the study of doping limits (r2SCAN, against HSE06's band edges) predicts that In3GaP4 in I-42m has a p-type pinning level E_pin − E_VBM of -0.38 eV and an n-type doping limit (E_CBM − EF) of -0.63 eV.
the study of doping limits (r2SCAN+rVV10, against HSE06's band edges) gives Zn2GeSe4 in I-4 a p-type pinning level E_pin − E_VBM of 0.27 eV, an n-type doping limit (E_CBM − EF) of 0.29 eV and a lower of the n-type and p-type doping limits of 0.27 eV.
the study of doping limits (r2SCAN, against HSE06's band edges) predicts that orthorhombic Sr₃ONF in Imm2 has a p-type pinning level E_pin − E_VBM of 0.94 eV and a lower of the n-type and p-type doping limits of 0.94 eV.
the study of doping limits (r2SCAN, against HSE06's band edges) predicts that BaTa2Se4 in Pbcm has a p-type pinning level E_pin − E_VBM of -1.84 eV and an n-type doping limit (E_CBM − EF) of 1.28 eV.
the study of doping limits (r2SCAN+rVV10, against HSE06's band edges) gives trigonal In₃Se₃S in P3̄m1 a p-type pinning level E_pin − E_VBM of 0.49 eV.
the study of doping limits (r2SCAN+rVV10, against HSE06's band edges) predicts that orthorhombic Li₂ZnSe₂ in Pmm2 has a p-type pinning level E_pin − E_VBM of 0.83 eV, an n-type doping limit (E_CBM − EF) of 0.92 eV and a lower of the n-type and p-type doping limits of 0.83 eV.
the study of doping limits (r2SCAN, against HSE06's band edges) predicts that cubic Zn₅I₂O₁₂ in Pn3̄ has a p-type pinning level E_pin − E_VBM of 1.33 eV, an n-type doping limit (E_CBM − EF) of 0.26 eV and a lower of the n-type and p-type doping limits of 0.26 eV.
the study of doping limits (r2SCAN+rVV10, against HSE06's band edges) gives tetragonal MgInAlTe₄ in I4̄ a p-type pinning level E_pin − E_VBM of 0.80 eV, an n-type doping limit (E_CBM − EF) of 0.48 eV and a lower of the n-type and p-type doping limits of 0.48 eV.